- orthorhombic molybdenum mononitride (Pnma, #62), Cl at a vacancy trap on the Mo sublattice, Cl with 5 Mo and 6 N neighbors, host N shifted to off-lattice positions: r²SCAN Cl Bader charge -0.65 e, volume of the Cl atom's Bader basin 14.8 Å^3
- pristine (110) surface of rutile SnO2, ordered monolayer of the amine C4H11N (R-NH2 → RNH2*, R = butyl): r2SCAN+rVV10 on rev-vdW-DF2 geometries (remark: this kind of calculation missed its lab check; sensitive to the slab's thickness; at one density or more, not every molecule is bonded to the surface) surface coverage that minimizes the energy per molecule (out of 2.33, 3.11 and 4.66) 2.33 molecules/nm²
- gas-phase reaction ReMe(CO)5 → Re(CO)5 + Me: a collision-limit estimate on ωB97M-V//PBE0-D3(BJ) (remark: not checked against measurements) upper-bound log10 k(p→∞) at 200 °C, with k in s⁻¹ -8.7, upper-bound log10 k(p→∞) at 300 °C, with k in s⁻¹ -4.0, upper-bound log10 k(p→∞) at 400 °C, with k in s⁻¹ -0.8
- gaseous Si(iBu)Cl2, name: dichloro(isobutyl)silicon: binary-encounter-Bethe (BEB) theory on Hartree-Fock orbitals with an ωB97M-V threshold (remark: this method missed its lab check) total electron-impact ionization cross section at the peak 19.3 Å²